Simulation summary

Pb_Sr in orthorhombic Sr₂SnO₄ in Cmce, #64 (1 in 8) was studied in HSE06, where its cell length a equals 5.739 Å, its length of lattice vector b equals 12.52 Å, its c lattice constant equals 5.809 Å, its avg. dopant–NN distance (8 neighbors) equals 2.784 Å and its relative change in volume per atom equals 0.628 %.

Within r²SCAN, orthorhombic Ca₂Ni₃ZnSi₄ in C222, #21 is found to have a cell length a of 5.625 Å, a length of lattice vector b of 5.643 Å and a c lattice constant of 9.726 Å.

Within r²SCAN, Cl substituting for Se (next to 1 Sn and 2 W) in a sheet of W2SnS4Se2 (25% Cl) is found to have a separation of the outermost nuclei along the surface normal of 3.476 Å and a change in the in-plane area per atom of 2.381 %.

Co_Rh in cubic TiIr₆Rh in Fm3̄m, #225 (1 in 4) was studied in r2SCAN+rVV10, where its DOS within ~0.4 eV of EF equals 0.798 states/eV per atom, its spin polarization around the Fermi energy equals 0.15 % and its largest local magnetic moment (spin contribution) equals 1.957 μB.

monoclinic Ti₂Ta₂Co₄Al₅Ni₃ in Cm, #8 was studied in BEEF-vdW (remark: doubtful: it includes the strain energy of another functional's geometry), where its mixing energy relative to TiTaCo₂Al₄ and TiTaCo₂Ni₄ in the Pmm2 structure equals 73.13 meV/atom.

The (010) surface of monoclinic ordered Mg₀.₅Cd₀.₂₅Hg₀.₂₅Se in Cm, #8 (10.7 Å film) was studied in HSE06, where its calculated minimum direct band gap equals 2.448 eV.

Fe substituting for Cu in lautite (CuAsS) in Pnma (1 in 8) was studied in HSE06 (remark: doubtful: it includes the strain energy of another functional's geometry), where its substitution energy equals 0.19 eV.

Ni_Co (site 2 of 4) in monoclinic Mn₃Co₇Pt₂ in Pm, #6 (1 in 14) was studied in MACE-MPA-0 (machine-learned potential), where its substitution energy equals -0.17 eV.

Within r²SCAN, a neutral He interstitial in Hf6InN in R-3 (32-atom cell) is found to have a DOS within ~0.4 eV of EF of 0.679 states/eV per atom.

orthorhombic Ca₃Cd₄ in Immm, #71 was studied in r²SCAN, where its bulk modulus equals 33 GPa.

Within HSE06, the (100) surface of tetragonal Ti₃Ag in P4/nmm, #129 (5.7 Å film) is found to have a calculated band-gap energy of 0.00 eV.

Within HSE06, the (100) surface of Cs3TaO4 in I-42m (9.2 Å film) is found to have a calculated minimum direct band gap of 3.547 eV.

The (110) surface of CoNi4 in I4/m (7.8 Å film) was studied in r²SCAN, where its surface energy per unit area equals 2.70 J/m2.

Within r²SCAN, the (100) surface of SrCuGaN in P4/nmm (3.7 Å film) (remark: doubtful) is found to have a work function of 2.35 eV.

Al_As⁰ (site 2 of 6) in monoclinic GaAl₆As₆Sb in Cm, #8 (42-atom cell) was studied in vdW-DF2 (remark: doubtful: the moment doesn't fit the electron count, so bands are partly filled on this k-mesh), where its total spin moment ms of the cell equals 1.178 μB and its largest local magnetic moment (spin contribution) equals 0.084 μB.

Ta5VMo4 in P4/mmm was studied in PBEsol, where its DOS within ~0.2 eV of EF equals 0.863 states/eV per atom.

The (001) surface of monoclinic RhTaO₄ in P2/c, #13 (5.1 Å film) was studied in HSE12s, where its calculated minimum direct band gap equals 2.809 eV.

The (110) surface of tetragonal ScTiCo₂ in P4/mmm, #123 (6.3 Å film) was studied in rMS-RPBEl (remark: doubtful: it includes the strain energy of another functional's geometry), where its surface energy per unit area equals 2.01 J/m2.

In the lab, bulk UPt2Sn (ZrPt2Al type, P63/mmc) shows a band gap of 0 eV (a metal, no gap). The (112̄0) surface of hexagonal UPt₂Sn in P6₃/mmc, #194 (6.2 Å film) was studied in r²SCAN (remark: doubtful), where its calculated band-gap energy equals 0.00 eV.

A neutral Al vacancy (5-fold site) in Sr2Pt4GaAl3 in P-4m2 (30-atom cell, from the pure elements) was studied in PET-MAD-S 1.6 (machine-learned potential), where its defect formation energy equals 2.12 eV.

tetragonal ordered Mg₀.₂Zn₀.₈Se in I4̄, #82 was studied in r²SCAN, where its hole conductivity effective mass (directional harmonic mean) equals 0.332 m_e.

triclinic La₆CN₂ in P1̄, #2 was studied in HISS, where its DOS within ~0.2 eV of EF equals 0.742 states/eV per atom.

Within PBEsol+DMFT, Sn substituting for Sb in CrSbSe3 in Pnma (1 in 8) is found to have a largest screened d-shell local moment in the paramagnetic phase of 3.246 μB and an instantaneous d-shell moment (maximum over sites) of 3.452 μB.

cubic Ca₃Cu₄Ga₄ in I4̄3m, #217 was studied in vdW-DF3-opt1, where its calculated band-gap energy equals 0.00 eV.